DFT results

Sr2WO5 in C2 was studied in r²SCAN, where its mean distance from Sr to its 5 nearest neighbours equals 2.490 Å.